Calculated properties

Ti3Rh2NiGa2Al in Amm2 by r2SCAN meta-GGA -> theoretical VBM–CBM gap 0.00 eV